crystal	case	method	remark	result
H₂O on the bare GaP(110) surface	non-dissociative adsorption, θ = 0.80 nm⁻²	RPBE-D3//r2SCAN+rVV10	the same calculation in r2SCAN+rVV10 missed its lab check	E_slab+ads − E_slab − E_ads,free -0.83 eV
Si substituting for Al at the Σ5 (210)[001] symmetric tilt grain boundary in CsCl-type RuAl	substituting for Al 3.6 Å from the boundary plane, one solute atom per 1.19 nm²	DFT-r2SCAN	not checked against measurements	solute binding energy relative to a substitutional site in bulk RuAl, negative if bound 0.04 eV